Computed values

| formula | symmetry | system | method | remark | result |
|---|---|---|---|---|---|
| RhPb | P6/mmm | r2SCAN structure | r2SCAN + Boltzmann transport with a constant mean free path | not checked against measurements | [ρ(B) − ρ(0)]/ρ(0) (orbital, B ⊥ J, mean of three axes, Bλ = 100 T nm) 0.71 %; [ρ(B) − ρ(0)]/ρ(0) (orbital, B ⊥ J, mean of three axes, Bλ = 1000 T nm) 23 %; three-axis-averaged longitudinal orbital magnetoresistance at Bλ = 100 T·nm 0.36 %; three-axis-averaged longitudinal orbital magnetoresistance at Bλ = 1000 T·nm 11 % |
| Hf₀.₅Zr₀.₅O₂/SiO₂ (IL)/Si(001) | - | Hf atom (bonded to 5 O at 1.89 to 2.17 Å; 2.8 Å into the amorphous Hf0.5Zr0.5O2 from the SiO2/Hf0.5Zr0.5O2 interface nearest the channel's lower face) in a stack | r2SCAN ΔSCF on HSE06 geometries | atoms' shifts narrowly missed their lab check; one small model of the interface; a final state kept from drawing electrons into an empty level; the frozen core made Hf's shifts 21% too large in test molecules | Hf 4f binding energy shift relative to the average inside the amorphous Hf₀.₅Zr₀.₅O₂ 0.01 eV |
| single Rh atom on suspended 1H-MoS₂ monolayer with a nearest opposite-face pair of S vacancies at 4% biaxial tension | - | - | RPBE on r2SCAN+rVV10 geometries | the same calculation in r2SCAN+rVV10 missed its lab check | Eb at the lowest-energy site, relative to the free atom (positive = bound) 4.07 eV; energy change from an adatom on the pristine sheet to the most stable site -1.47 eV |
| reaction CH* → C* + H* on Si-terminated tetragonal WSi2(112) | - | - | rev-vdW-DF2 | not checked against measurements; the surface itself rearranges | ΔEr (each adsorbed species calculated separately) 0.81 eV |
| bare Ru(0001) slab | - | reaction [C4H9S]* + MoO2Cl2 → Cl* + [C4H9S]MoO2Cl* at a full inhibitor layer of butanethiol (bound by BuSH → C4H9S* + ½ H2; 5.7 per nm²), less one molecule per cell,, at a gas pressure of 10 Pa, in a 1.57 nm² simulation cell | transition-state theory on optB88-vdW//r2SCAN+rVV10 | not checked against measurements; from a constrained structure, not a true saddle; the adsorbed precursor is ionized, so this holds only at about one per cell; the separated products may be too high; the top may be a constrained point on the way into the layer; with estimated vibrations | log10 of the net turnover frequency in s⁻¹ at 250 °C, neglecting competing reactions -1.1; log10 of the net turnover frequency in s⁻¹ at 400 °C, neglecting competing reactions -1.0; log10 of the net turnover frequency in s⁻¹ at 550 °C, neglecting competing reactions -0.9 |
| 4H-SiC | - | H–vacancy defect pair (Hᵢ–V_C), global-minimum configuration found for each charge state | HSE06 hybrid DFT | not checked against measurements | P_min (q = +1, EF at VBM), lowest principal value of the elastic dipole tensor Pij (P > 0 for expansion) -7.3 eV; middle eigenvalue of the elastic dipole tensor, charge state +1, EF at the valence band maximum (positive for lattice expansion) -0.4 eV; P1 in the +1 charge state for EF = Ev (elastic dipole principal values ordered P1 ≥ P2 ≥ P3, positive for dilatation of the crystal) 12.5 eV |
| splitting of surface-bound MoI₂ into surface-bound MoI and one iodine adatom on the (001) face of beta-Mo₂N terminated by molybdenum and nitrogen | - | - | harmonic transition-state theory on RPBE//rev-vdW-DF2 | - | log10(k_rev/s⁻¹) at 300 °C, per site at unit coverages 10.8 |
| sphalerite ZnSe | - | H interstitial defect, charge +1, C3v symmetry, local vibrational mode: the 2nd highest of 2, a bend or wag of H across its bond to Se, 2-fold degenerate | PBEsol at r2SCAN's lattice | - | harmonic frequency calculated in the 64-atom host supercell with one k-point 353 1/cm |
| zinc blende InP | F-43m | Au substitutional on In, spin magnetic moments of 3 and 2 μB in charge states +1 and 0, respectively | HSE06 hybrid DFT | the spin is unsure; such energies were too low in their lab check | vertical emission energy for radiative capture of an electron by the defect in charge state +1 1.15 eV; vertical photoionisation energy for hole release from charge state +1 0.20 eV |
| dissociative ionization of gas-phase AuCl(CO) by electron impact to give Au(CO)⁺ + Cl + 2e⁻ | - | - | r2SCAN-D4//ωB97X-D3(BJ) | not checked against measurements | thermochemical threshold Eth(0 K) 12.58 eV |
| Nb | Im-3m | Pb on a lattice site | r2SCAN + defect scattering theory | - | specific residual resistivity (dilute limit) 5.85 μΩ cm per at.% |
| Ga1 In1 O4 Zn1 | R3m | Au substitutional on In, ordered structure, +2 charge state, defect concentration 1×10²⁰ cm⁻³, electron-phonon scattering neglected | HSE06 (partly with r2SCAN force constants) + T-matrix and Boltzmann transport | the same calculation in r2SCAN missed its lab check on dopants that give free carriers; the defect's scattering is probably a little low; the change in the bonds probably reaches beyond the atoms calculated; the real, disordered material conducts heat much less well | mode-averaged phonon-defect scattering rate at 0.5 THz with only the interatomic force constants (IFCs) perturbed 0.022 ns⁻¹; mode-averaged phonon-defect scattering rate at 1 THz with only the interatomic force constants (IFCs) perturbed 0.32 ns⁻¹; mode-averaged phonon-defect scattering rate at 1.5 THz with only the interatomic force constants (IFCs) perturbed 1.8 ns⁻¹; mode-averaged phonon-defect scattering rate at 2 THz with only the interatomic force constants (IFCs) perturbed 9.1 ns⁻¹; mode-averaged phonon-defect scattering rate at 3 THz with only the interatomic force constants (IFCs) perturbed 57 ns⁻¹; mode-averaged phonon-defect scattering rate at 4 THz with only the interatomic force constants (IFCs) perturbed 95 ns⁻¹ |